Formula & Symmetry & System & Method & Result \\
\hline
tantalum niobium vanadium nitride TaNbV$_{2}$N$_{4}$ & Pmm2 & - & MACE-MPA-0 (machine-learned potential) & VRH shear modulus G 123.7 GPa; VRH Young's modulus 328.8 GPa; Poisson's ratio (Voigt–Reuss–Hill average) 0.329; longitudinal wave velocity of the polycrystalline aggregate 7.355 km s⁻¹; transverse acoustic velocity v$_{T}$ in polycrystalline form 3.710 km s⁻¹; Debye temperature derived from elastic moduli 575.3 K \\
LuSc$_{3}$Zn$_{2}$In$_{2}$ intermetallic & I4mm & - & HSE12s & DOS within ~0.4 eV of E$_{F}$ 0.509 states/eV per atom; enthalpy of mixing ΔH$_{mix}$ from the P4/mmm end members Sc$_{2}$ZnIn and Lu$_{2}$ZnIn 5.779 meV atom⁻¹ \\
BrF$_{5}$MnRb$_{2}$ & I4mm & - & GGA-PBEsol & net magnetization 0.3 μB per atom \\
Cd$_{2}$Pb$_{2}$SeTe$_{3}$ & R3m & - & GGA-PBEsol & formation energy -0.3 eV per atom \\
MgCd2ZnTe4 & R3m & - & GGA-PBEsol & Debye temperature derived from elastic moduli 175.3 K \\
CsRb3Te2 & P-4m2 & - & rMS-RPBEl & electron effective mass m* 0.36 m_0 \\
AgCdCuSe$_{4}$Si & I$\bar{4}$ & +3.6% uniaxial strain along [110], other dimensions held & DFT-LDA & calculated VBM–CBM gap 0.0 eV \\
AsCa$_{4}$ClSSe & I$\bar{4}$m2 & -0.5% uniaxial strain along [100] & PET-MAD-S 1.6 (machine-learned potential) & mean atomic volume 25 Å³/atom \\